First-principles data

formula  space group  case  lab value  theory  remark  result
Y2NiIn(110)  P4/mmm  9.6 Å film  -  DFT-r2SCAN  -  work function 3.33 eV
Ba2Cd  I4/mmm  (110) surface, 14.8 Å film  -  DFT-r2SCAN  -  mean NN distance 3.550 Å; extent of the slab's atomic coordinates along the surface normal 12.10 Å; smallest interatomic separation 3.507 Å
CoCu3Al4  P4/mmm  -  -  DFT-PBEsol  -  S-wave velocity of the polycrystalline material 3.424 km/s; θD from elastic constants 490.3 K
Hf3AlN  Cmcm  Co-for-Al substitution (Co_Al), 1 in 6  -  DFT-r2SCAN  -  DOS within ~0.4 eV of EF 0.513 states/eV per atom
ScHf2NbCo8  R3m  Pd-for-Co substitution (Pd_Co) (site 2 of 4), 1 in 24  -  DFT-HSE06  -  DOS within ~0.4 eV of EF 0.791 states/eV per atom
Hf2NbIr9  P-3m1  -  -  DFT-r2SCAN  -  S-wave velocity of the polycrystalline material 3.079 km/s; θD from elastic constants 411.3 K
SnPtO4  P2/m  neutral Sn antisite on the Pt site (Sn_Pt), 24-atom cell  -  DD-RSH-CAM  -  calculated largest gap near EF 3.128 eV; calculated HOMO-LUMO energy gap ΔEHL 3.128 eV
RbUCuS3  Cmcm  -  -  DFT (LDA)  -  DOS within ~0.4 eV of EF 1.050 states/eV per atom; near-EF spin polarization 95.46 %; largest single-site spin moment (m_max) 1.757 μ_B
PdAu2In  I-4m2  Zn substituting for In, 1 in 8  -  BLYP  doubtful: it includes the strain energy of another functional's geometry  substitution energy E_sub -0.20 eV
Cd5B3O9Cl  Cm  neutral native Cd interstitial (Cd_i), 36-atom cell, from the pure elements  -  MACE-MPA-0+D3(BJ) (machine-learned potential)  -  defect formation energy 3.08 eV
MgPd4As2  P1  neutral missing Mg atom (v_Mg) (12-fold site), 28-atom cell, from the pure elements  -  MS-PBEl  doubtful: it includes the strain energy of another functional's geometry  defect formation energy 1.83 eV
La2Ir4RhGe3  P-4m2  neutral La antisite on the Ir site (La_Ir) (site 3 of 3), 30-atom cell, from the pure elements  -  rev-vdW-DF2  doubtful: it includes the strain energy of another functional's geometry  defect formation energy 1.72 eV
Pd3Cu3Sn2  Pmm2  neutral Pd antisite on the Cu site (Pd_Cu) (site 1 of 2), 32-atom cell, from the pure elements  -  DFT-PBEsol  -  defect formation energy -0.65 eV
AsSe2  C2/m  free-standing 2D crystal, 1 layer  -  MACE-MPA-0+D3(BJ) (machine-learned potential)  -  formation energy per atom 0.02 eV/atom
PdTl2  I4/mcm  (101) surface, 6.5 Å film  bulk PdTl2 (C16, I4/mcm): band gap = 0 eV (a metal, no gap)  DFT-HSE06  -  calculated band gap 0.00 eV
Al4Hf2ZrC6  R-3m  -  -  DFT-PBEsol  -  DOS within ~0.4 eV of EF 0.138 states/eV per atom